First-principles data

Formula	Space group	Functional	Cell volume per atom [Å³ per atom]
MnCo3Ni6	P21/m	DFT (PBEsol)	10.6
Ti3TaMn2	P4/mmm	DFT (PBEsol)	14.2
Sc5AuCu4	P4/mmm	r2SCAN+D3(BJ)	17.1
Ba2IrZn6	P-3m1	DFT (r2SCAN)	22.9
Mo3MnAl2C2	P3m1	DFT (PBEsol)	12.5
Sc4CS3	Cmmm	hybrid DFT (HSE06)	16.4
ZrTiAg	Cm	PET-OMat-S (machine-learned potential)	19.4
Cs2MnCl6	Fm-3m	DFT (PBEsol)	28.8